Within r2SCAN, Sr2AgSn (P4/mmm) is found to have a nearest-neighbour Sr–Ag distance of 3.44 Å and a nearest-neighbour Sr–Sn distance of 3.44 Å.